DFT results

Formula, Space group, Method, V_zz(As) [×10²¹ V/m²], As-site field-gradient asymmetry parameter, Magnitude of the As quadrupole coupling constant [MHz], Highest pure quadrupole resonance frequency of arsenic [MHz]
Pb2CaAs2, "R-3m, #166", r²SCAN+rVV10, -3.78, 0.00, 28.4, 14.2